| Formula | Symmetry | Case | Theory | Remark | Equilibrium activation energy for diffusion by the Rh vacancy mechanism, relative to its most stable site (Rh-rich limit) [eV] | Al-rich equilibrium activation enthalpy of diffusion via V_Rh, with its most stable site as the zero of energy [eV] |
|---|---|---|---|---|---|---|
| rhodium aluminide (RhAl) | Pm-3m | Co impurity, rich limits set by the pure elements or spontaneous vacancies, ignoring other compounds | RPBE on r2SCAN geometries | the same calculation in r2SCAN missed its lab check; this route is in doubt | 5.47 | 3.15 |